Simulation summary

Formula & Case & Functional & Remark & Arrhenius activation energy for molecular desorption (250 °C) [eV] & log10(k$_{des}$/s⁻¹) for molecular desorption at 150 °C & log10(k$_{des}$/s⁻¹) for molecular desorption at 250 °C & log10(k$_{des}$/s⁻¹) for molecular desorption at 350 °C \\
\hline
clean tungsten (110) surface & HfCl4 adsorbed on a full inhibitor layer of benzenethiol (bound by PhSH → C6H5S* + ½ H2; 2.0 per nm²), less one molecule per cell,, supercell area of 1.48 nm² & transition-state theory on rev-vdW-DF2//r²SCAN+rVV10 & not checked against measurements; with estimated vibrations & 2.78 & -14.9 & -8.5 & -4.2 \\
OH-terminated amorphous HfO$_{2}$ (6.7 OH nm⁻²) & trimethylgallium adsorbed on a full inhibitor layer of aniline (bound by aniline + OH* → C6H6N* + H2O; 4.2 per nm²), less one molecule per cell,, supercell area of 1.19 nm² & transition-state theory on rev-vdW-DF2//r²SCAN+rVV10 & not checked against measurements; one patch of a glass that a learned potential made; with estimated vibrations & 0.45 & 10.7 & 11.8 & 12.5 \\